* La2NiSe4 (Fmmm, orthorhombic): DFT-LDA largest spin moment on one atom 0.194 μB
* Al5MoRh4 (P4/mmm): GGA-PBEsol density of states within about 0.2 eV of the Fermi level 0.460 states/eV per atom, spin polarisation near the Fermi level 12.68 %, shear modulus (Hill average) 91.65 GPa, Young's modulus (Hill average) 239.2 GPa, elastic constant C11 291.0 GPa, elastic constant C12 178.6 GPa
* AlInTa2O8 (Cm, monoclinic): N12 hole mass (harmonic mean over directions) 3.077 m_e
* MoMnGaC (P-3m1, trigonal): HSE06 hybrid DFT (remark: doubtful) volume 12.7 Å³ per atom
* MgTi3C (Pm-3m, cubic): GGA-PBEsol volume 15.0 Å³ per atom
* WNi2Si3 (Pmc21, orthorhombic), +1.5% biaxial strain in the (100) plane: GGA-PBEsol theoretical band gap 0.00 eV
* Ti4TaSi5 (P4/mmm): r2SCAN meta-GGA density 5.845 g/cm³, mean distance to the nearest neighbour 2.718 Å, lattice constant a 2.766 Å, lattice constant c 19.04 Å, mean distance from the Si site to its 12 nearest neighbours 2.742 Å
* GeSiC (Ima2, orthorhombic), at 4.5 GPa: HSE06 hybrid DFT density of states within about 0.2 eV of the Fermi level 0.303 states/eV per atom
* Co6Pd2Sn3Sb (Pmm2): r2SCAN meta-GGA density of states within about 0.4 eV of the Fermi level 0.685 states/eV per atom, spin polarisation near the Fermi level -44.72 %, largest spin moment on one atom 1.583 μB
* Pt3Ni4Cu (I4/mmm, tetragonal), at 10 GPa: rVV10 density of states within about 0.2 eV of the Fermi level 1.534 states/eV per atom, spin polarisation near the Fermi level -50.25 %, largest spin moment on one atom 0.629 μB
* PdCo2AsTe (P21/m): r2SCAN meta-GGA mean distance from the Co site to its first shell of neighbours 2.575 Å
* HfMn2Hg3 (P4/mmm, tetragonal): AM05 density of states within about 0.4 eV of the Fermi level 0.708 states/eV per atom, largest spin moment on one atom 3.631 μB
* La2Cu3Al4Ge (P-4m2, tetragonal): GGA-PBEsol volume 18.5 Å³ per atom
* MgCd2Zn3Te6 (P3m1, trigonal): r2SCAN+D3(BJ) hole mass (harmonic mean over directions) 0.312 m_e
* La8As4Sb3P (I4/mmm, tetragonal), +3% uniaxial strain along [001]: PET-OMat-S+D3(BJ) (machine-learned potential) energy relative to the unstrained cell 11.35 meV/atom, uniaxial stress, positive in tension 3.812 GPa
* ZrMo2S8 (C2/m, monoclinic): HLE17 density of states within about 0.4 eV of the Fermi level 0.214 states/eV per atom
* 6H-ZnS (P63mc): DFT-LDA theoretical smallest direct gap 1.841 eV; vs lab value: band gap = 3.84 eV (6H)
* CuGe2P3 (Imm2, orthorhombic): DFT-LDA density of states within about 0.2 eV of the Fermi level 0.087 states/eV per atom, shear modulus (Hill average) 55.44 GPa, Young's modulus (Hill average) 138.8 GPa, Poisson's ratio (Hill average) 0.252, longitudinal speed of sound in a polycrystal 6.084 km/s, transverse speed of sound in a polycrystal 3.505 km/s
* BaMn2Sn2 (I4/mmm, tetragonal): PBEsol+DMFT largest lasting moment of a d shell in the paramagnet 3.566 μB, largest instantaneous moment of a d shell 3.692 μB
* MgZnGa2Al2O8 (Imm2, orthorhombic), -0.5% biaxial strain in the (001) plane: r2SCAN meta-GGA median energy of the optical transitions 11.98 eV, energy relative to the unstrained cell 0.442 meV/atom, mean in-plane stress, positive in tension -1.309 GPa
* Ti2SnPtS8 (P2/m, monoclinic), +0.5% biaxial strain in the (001) plane: r2SCAN+D3(BJ) lattice constant a 6.091 Å, lattice constant b 3.525 Å, lattice constant c 11.35 Å, density 4.539 g/cm³, mean distance to the nearest neighbour 2.437 Å, shortest distance from Sn to its first shell of neighbours 2.516 Å
* Pb2Mg4SSe5 (P3m1, trigonal): PET-OMat-S (machine-learned potential) formation energy -0.96 eV per atom
* MnCo7 (P-6m2): r2SCAN meta-GGA (remark: doubtful) elastic constant C11 148.7 GPa, elastic constant C12 337.5 GPa, elastic constant C13 105.8 GPa, elastic constant C33 350.3 GPa, elastic constant C44 45.89 GPa
* Mg2Sc2O5 (P63/mmc, hexagonal), -3% uniaxial strain along [1-100]: HSE06+BSE refractive index at 589 nm with excitons 1.974
* Ti4CoGa3 (P4/mmm, tetragonal): r2SCAN meta-GGA formation energy -0.45 eV per atom
* Zr12In2BiAs (Fm-3, cubic): r2SCAN meta-GGA theoretical band gap 0.00 eV
* MnRh5Au2 (I4/mmm): GGA-PBEsol (remark: not the ground state; without LO-TO splitting) highest zone-center phonon 257 cm⁻¹
* TlInB2O6 (R-3, rhombohedral), -3% biaxial strain in the (11-20) plane: r2SCAN meta-GGA electron effective mass 0.48 electron masses
* SbGaO3 (Pnma): PET-OMat-S (machine-learned potential) (remark: without LO-TO splitting) highest zone-center phonon 552 cm⁻¹
* Ag8In3Sn (R3m): HSEsol volume 19.5 Å³ per atom
* C5FeO5 (C2/c, monoclinic): SOGGA (remark: doubtful) hole mass (harmonic mean over directions) 6.152 m_e
* Fe3Ni5 (R-3m, rhombohedral), +1.6% biaxial strain in the (0001) plane: r2SCAN meta-GGA magnetic moment 1.52 μB per atom